Simulation summary

binary-encounter-Bethe (BEB) theory on Hartree-Fock orbitals with an ωB97M-V threshold gives gaseous InMe(dmp) (name: (3-dimethylaminopropyl)(methyl)indium) (remark: not checked against measurements) a total electron impact ionisation cross-section at 8 eV of 0.652 Å², a total electron impact ionisation cross-section at 10 eV of 1.38 Å², a total electron impact ionisation cross-section at 12 eV of 2.30 Å², a total electron impact ionisation cross-section at 15 eV of 4.24 Å², a total electron impact ionisation cross-section at 20 eV of 8.78 Å² and a total electron impact ionisation cross-section at 30 eV of 15.6 Å².
binary-encounter-Bethe (BEB) theory on Hartree-Fock orbitals with an ωB97M-V threshold predicts that gaseous AlMe(NHtBu) (name: (tert-butylamido)(methyl)aluminium) (remark: not checked against measurements) has a total electron impact ionisation cross-section at 8 eV of 0.292 Å², a total electron impact ionisation cross-section at 10 eV of 0.797 Å², a total electron impact ionisation cross-section at 12 eV of 1.49 Å², a total electron impact ionisation cross-section at 15 eV of 3.16 Å², a total electron impact ionisation cross-section at 20 eV of 7.42 Å² and a total electron impact ionisation cross-section at 30 eV of 13.5 Å².
binary-encounter-Bethe (BEB) theory on Hartree-Fock orbitals with an ωB97M-V threshold gives gaseous Mg(NH2)(NEt2) (name: amido(diethylamido)magnesium) (remark: not checked against measurements) a total electron impact ionisation cross-section at 8 eV of 0.163 Å², a total electron impact ionisation cross-section at 10 eV of 0.740 Å², a total electron impact ionisation cross-section at 12 eV of 1.51 Å², a total electron impact ionisation cross-section at 15 eV of 3.24 Å², a total electron impact ionisation cross-section at 20 eV of 7.22 Å² and a total electron impact ionisation cross-section at 30 eV of 13.0 Å².
binary-encounter-Bethe (BEB) theory on Hartree-Fock orbitals with an ωB97M-V threshold gives gaseous Sn(NMe2)4 (name: tetrakis(dimethylamido)tin (TDMASn)) (remark: not checked against measurements) a total electron impact ionisation cross-section at 8 eV of 0.135 Å², a total electron impact ionisation cross-section at 10 eV of 1.03 Å², a total electron impact ionisation cross-section at 12 eV of 2.28 Å², a total electron impact ionisation cross-section at 15 eV of 4.96 Å², a total electron impact ionisation cross-section at 20 eV of 12.1 Å² and a total electron impact ionisation cross-section at 30 eV of 23.1 Å².
binary-encounter-Bethe (BEB) theory on Hartree-Fock orbitals with an ωB97M-V threshold gives gaseous ZnEt (name: ethylzinc) (remark: not checked against measurements) a total electron impact ionisation cross-section at 8 eV of 0.200 Å², a total electron impact ionisation cross-section at 10 eV of 0.679 Å², a total electron impact ionisation cross-section at 12 eV of 1.26 Å², a total electron impact ionisation cross-section at 15 eV of 2.25 Å², a total electron impact ionisation cross-section at 20 eV of 4.15 Å² and a total electron impact ionisation cross-section at 30 eV of 6.76 Å².
binary-encounter-Bethe (BEB) theory on Hartree-Fock orbitals with an ωB97M-V threshold predicts that gaseous Nb(NtBu)F (name: (tert-butylimido)fluoroniobium) (remark: not checked against measurements; Hartree-Fock's electronic state may differ from DFT's) has a total electron impact ionisation cross-section at 8 eV of 0.187 Å², a total electron impact ionisation cross-section at 10 eV of 0.633 Å², a total electron impact ionisation cross-section at 12 eV of 1.36 Å², a total electron impact ionisation cross-section at 15 eV of 2.88 Å², a total electron impact ionisation cross-section at 20 eV of 6.60 Å² and a total electron impact ionisation cross-section at 30 eV of 12.1 Å².
binary-encounter-Bethe (BEB) theory on Hartree-Fock orbitals with an ωB97M-V threshold predicts that gaseous Cu(PF3) (name: (trifluorophosphine)copper) (remark: not checked against measurements; Hartree-Fock's electronic state may differ from DFT's) has a total electron impact ionisation cross-section at 8 eV of 0.495 Å², a total electron impact ionisation cross-section at 10 eV of 1.07 Å², a total electron impact ionisation cross-section at 12 eV of 1.51 Å², a total electron impact ionisation cross-section at 15 eV of 2.07 Å², a total electron impact ionisation cross-section at 20 eV of 2.96 Å² and a total electron impact ionisation cross-section at 30 eV of 4.90 Å².
binary-encounter-Bethe (BEB) theory on Hartree-Fock orbitals with an ωB97M-V threshold predicts that gaseous SrCp (name: (cyclopentadienyl)strontium) (remark: not checked against measurements) has a total electron impact ionisation cross-section at 8 eV of 3.18 Å², a total electron impact ionisation cross-section at 10 eV of 4.99 Å², a total electron impact ionisation cross-section at 12 eV of 6.51 Å², a total electron impact ionisation cross-section at 15 eV of 8.25 Å², a total electron impact ionisation cross-section at 20 eV of 11.0 Å² and a total electron impact ionisation cross-section at 30 eV of 14.4 Å².
binary-encounter-Bethe (BEB) theory on Hartree-Fock orbitals with an ωB97M-V threshold gives gaseous Ni(dmamp)2 (name: bis(1-dimethylamino-2-methyl-2-propoxo)nickel) (remark: not checked against measurements; Hartree-Fock's electronic state may differ from DFT's) a total electron impact ionisation cross-section at 8 eV of 0.239 Å², a total electron impact ionisation cross-section at 10 eV of 0.603 Å², a total electron impact ionisation cross-section at 12 eV of 1.39 Å², a total electron impact ionisation cross-section at 15 eV of 3.96 Å², a total electron impact ionisation cross-section at 20 eV of 11.3 Å² and a total electron impact ionisation cross-section at 30 eV of 23.5 Å².
binary-encounter-Bethe (BEB) theory on Hartree-Fock orbitals with an ωB97M-V threshold gives gaseous Ge(NHMe)(NEtMe) (name: (ethylmethylamido)(methylamido)germanium) (remark: not checked against measurements) a total electron impact ionisation cross-section at 8 eV of 0.0294 Å², a total electron impact ionisation cross-section at 10 eV of 0.988 Å², a total electron impact ionisation cross-section at 12 eV of 2.06 Å², a total electron impact ionisation cross-section at 15 eV of 3.87 Å², a total electron impact ionisation cross-section at 20 eV of 7.95 Å² and a total electron impact ionisation cross-section at 30 eV of 13.9 Å².
binary-encounter-Bethe (BEB) theory on Hartree-Fock orbitals with an ωB97M-V threshold predicts that gaseous NbI (name: niobium monoiodide) (remark: not checked against measurements; Hartree-Fock's electronic state may differ from DFT's) has a total electron impact ionisation cross-section at 8 eV of 0.171 Å², a total electron impact ionisation cross-section at 10 eV of 0.922 Å², a total electron impact ionisation cross-section at 12 eV of 2.64 Å², a total electron impact ionisation cross-section at 15 eV of 5.09 Å², a total electron impact ionisation cross-section at 20 eV of 7.87 Å² and a total electron impact ionisation cross-section at 30 eV of 10.6 Å².
binary-encounter-Bethe (BEB) theory on Hartree-Fock orbitals with an ωB97M-V threshold gives gaseous YBr2 (name: yttrium dibromide) (remark: not checked against measurements; Hartree-Fock's electronic state may differ from DFT's) a total electron impact ionisation cross-section at 8 eV of 0.421 Å², a total electron impact ionisation cross-section at 10 eV of 0.975 Å², a total electron impact ionisation cross-section at 12 eV of 1.72 Å², a total electron impact ionisation cross-section at 15 eV of 4.28 Å², a total electron impact ionisation cross-section at 20 eV of 7.58 Å² and a total electron impact ionisation cross-section at 30 eV of 10.9 Å².